With GGA-PBE, we obtain for a (110)-oriented B2 iron monoaluminide surface (8.1 Å thick layer) a net magnetic moment of 0.74 μB per atom.